Cu2SSe (space group P3m1) by MACE-MPA-0 (machine-learned potential) (remark: without LO-TO splitting) => top zone-centre optical mode 313 cm^-1
cubic LiAg$_2$Cd (space group #225), cell parameters taken from MgAg$_2$Cd by MACE-MPA-0 (machine-learned potential) => stiffness matrix element C11 41.63 GPa, stiffness matrix element C12 42.40 GPa, stiffness matrix element C44 30.05 GPa
monoclinic Sn$_4$Ge$_2$Se$_3$Te$_3$ (space group #10) by DFT (PBEsol) => V/N 26.9 A^3/atom
trigonal In$_3$GaSe$_4$ (space group #156), [0001] axis strained by +1%, remaining dimensions unchanged by PBE+D3(BJ) => softest optical mode frequency at q = 0 (negative if unstable) 17.53 cm^-1